In_3/ML-MoSe2 (ML = monolayer), most stable horizontal arrangement by r²SCAN+rVV10 -> minimum intra-cluster In-In bond length 3.07 angstrom, nearest-neighbor distance to a surface Se atom 2.79 angstrom, net Bader charge of the cluster 0.74 e, Σm_Hirshfeld over the cluster atoms (spin only) 0.6 μB, metal–support adhesion energy of the whole cluster, with the free cluster held in its adsorbed shape (positive if bound) 1.79 eV